Computed values

r²SCAN gives tetragonal AlZn$_2$CuTe$_4$ (I-4, #82) a static dielectric constant of 10.4.